Computed values

| Compound | Symmetry | Theory | Result |
|---|---|---|---|
| IrRh3 | I4/mmm | optB88-vdW | density of states within about 0.2 eV of the Fermi energy 1.252 states/eV per atom; average Fermi velocity 4.795 10⁵ m/s |
| trigonal Cd1 S2 Se1 Zn2 | P3m1 | r²SCAN+D3(BJ) | computed lowest direct bandgap 1.685 eV |
| hexagonal Co1 Pt5 | P-62m | PBEsol+DMFT | maximum dynamically screened moment of a d shell in the paramagnetic state 1.670 Bohr magnetons; largest instantaneous d-shell moment m_inst 1.950 Bohr magnetons; m*/m_band 2.061 |
| orthorhombic C2 Mg2 Sc3 Sn2 Ti1 | Fmmm | SevenNet-0 (machine-learned potential) | V/N 17.6 Å³/atom |